Computed values

tetragonal Ni₂Cu₇Be₈Sn (P4/nmm) by r2SCAN (remark: the magnetic order is undecided) → maximum atomic magnetic moment μ_max 0.24 μ_B, μ_0M_s 0.00 T, unsigned degree of spin polarisation at E_F 0.00 %, min(E_non-FM) − E_FM -1 meV per magnetic atom
monoclinic Ba₄CuTi₃O₁₂ (C2/m) by r2SCAN+U (remark: the magnetic order is undecided) → maximum atomic magnetic moment μ_max 0.42 μ_B, μ_0M_s 0.04 T, min(E_non-FM) − E_FM 0.0 meV per magnetic atom
rhombohedral Fe₃Co₃As (R3̄m) by PBEsol → maximum atomic magnetic moment μ_max 2.69 μ_B, μ_0M_s 1.66 T, unsigned degree of spin polarisation at E_F 51 %, min(E_non-FM) − E_FM 116 meV per magnetic atom
hexagonal Nd₂Zn₂I (P6₃/mmc) by r2SCAN+rVV10 (remark: 4f moments left out; the magnetic order is undecided) → maximum atomic magnetic moment μ_max 0.15 μ_B, μ_0M_s 0.07 T, unsigned degree of spin polarisation at E_F 26 %, min(E_non-FM) − E_FM 2 meV per magnetic atom
perovskite NdCuO₃ (Pnma) by r2SCAN (remark: 4f moments left out) → maximum atomic magnetic moment μ_max 0.74 μ_B, μ_0M_s 0.00 T, min(E_non-FM) − E_FM -117 meV per magnetic atom
rhombohedral AuCrS₂ (R3̄m) by r2SCAN+rVV10 → maximum atomic magnetic moment μ_max 2.72 μ_B, μ_0M_s 0.00 T, min(E_non-FM) − E_FM -6 meV per magnetic atom
trigonal Ni₂RuPt₄Ag₂ (P3̄m1) by r2SCAN (remark: the magnetic order is undecided) → maximum atomic magnetic moment μ_max 1.09 μ_B, μ_0M_s 0.27 T, unsigned degree of spin polarisation at E_F 34 %, min(E_non-FM) − E_FM 2 meV per magnetic atom
CoZrSe (P4/nmm) by r2SCAN+rVV10 (remark: the magnetic order is undecided) → maximum atomic magnetic moment μ_max 1.65 μ_B, μ_0M_s 0.20 T, unsigned degree of spin polarisation at E_F 17 %, min(E_non-FM) − E_FM 0.0 meV per magnetic atom
triclinic Ni₂Pt₃ (P1̄) by r2SCAN → maximum atomic magnetic moment μ_max 1.05 μ_B, μ_0M_s 0.49 T, unsigned degree of spin polarisation at E_F 58 %, min(E_non-FM) − E_FM 33 meV per magnetic atom
EuHg23Cd8S32 (P-42m) by r2SCAN+rVV10 (remark: the magnetic order is undecided) → maximum atomic magnetic moment μ_max 6.62 μ_B, μ_0M_s 0.05 T, min(E_non-FM) − E_FM 0.0 meV per magnetic atom
monoclinic SrCa₇PbCu₇F₃₂ (P2) by r2SCAN+U (remark: the magnetic order is undecided) → maximum atomic magnetic moment μ_max 0.80 μ_B, μ_0M_s 0.02 T, min(E_non-FM) − E_FM 0.0 meV per magnetic atom
tetragonal Co₁₅Ga₁₇ (I4/mmm) by r2SCAN (remark: the magnetic order is undecided) → maximum atomic magnetic moment μ_max 1.06 μ_B, μ_0M_s 0.04 T, unsigned degree of spin polarisation at E_F 10 %
cubic Eu₆Cu₂₂Cd (Fm3̄m) by r2SCAN → maximum atomic magnetic moment μ_max 6.79 μ_B, μ_0M_s 1.09 T, unsigned degree of spin polarisation at E_F 4 %, min(E_non-FM) − E_FM 15 meV per magnetic atom
SrNi2V2O8 (R-3) by r2SCAN+U → maximum atomic magnetic moment μ_max 1.68 μ_B, μ_0M_s 0.00 T, min(E_non-FM) − E_FM -24 meV per magnetic atom
cubic GaV₄Te₄Se₄ (F4̄3m) by r2SCAN+rVV10 → maximum atomic magnetic moment μ_max 1.31 μ_B, μ_0M_s 0.19 T, min(E_non-FM) − E_FM 10 meV per magnetic atom
Na2RuNbO6 (Imma) by r2SCAN → maximum atomic magnetic moment μ_max 1.50 μ_B, μ_0M_s 0.00 T, min(E_non-FM) − E_FM -33 meV per magnetic atom
monoclinic Sr₃Ru₈O₁₈ (C2/m) by r2SCAN → maximum atomic magnetic moment μ_max 1.42 μ_B, μ_0M_s 0.24 T, unsigned degree of spin polarisation at E_F 95 %, min(E_non-FM) − E_FM -11 meV per magnetic atom
triclinic Ni₁₁Fe₂O₁₄ (P1̄) by HSE06 → maximum atomic magnetic moment μ_max 3.99 μ_B, μ_0M_s 0.37 T, min(E_non-FM) − E_FM -99 meV per magnetic atom
trirutile Fe₂TeO₆ by r2SCAN+rVV10 → maximum atomic magnetic moment μ_max 3.89 μ_B, μ_0M_s 0.00 T, min(E_non-FM) − E_FM -133 meV per magnetic atom [experiment: ordered moment = 4.19 μB (for Fe, 4.2 K)]
rhombohedral RbCr₂Te₄ (R3̄m) by r2SCAN+D4 → maximum atomic magnetic moment μ_max 3.20 μ_B, μ_0M_s 0.00 T, unsigned degree of spin polarisation at E_F 0.00 %, min(E_non-FM) − E_FM -13 meV per magnetic atom
rhombohedral Zr₃Al₂C₂ (R3̄m) by r2SCAN (remark: the magnetic order is undecided) → maximum atomic magnetic moment μ_max 0.06 μ_B, μ_0M_s 0.07 T, unsigned degree of spin polarisation at E_F 21 %
cubic Co₃CdN (Pm3̄m) by r2SCAN → maximum atomic magnetic moment μ_max 1.25 μ_B, μ_0M_s 0.78 T, unsigned degree of spin polarisation at E_F 49 %, min(E_non-FM) − E_FM 46 meV per magnetic atom
cubic Ir₂FeAl (Fm3̄m) by r2SCAN → maximum atomic magnetic moment μ_max 3.42 μ_B, μ_0M_s 0.98 T, unsigned degree of spin polarisation at E_F 72 %, min(E_non-FM) − E_FM 91 meV per magnetic atom
rhombohedral Fe₆Rh₇Ga (R3̄) by r2SCAN → maximum atomic magnetic moment μ_max 3.42 μ_B, μ_0M_s 1.65 T, unsigned degree of spin polarisation at E_F 80 %, min(E_non-FM) − E_FM 39 meV per magnetic atom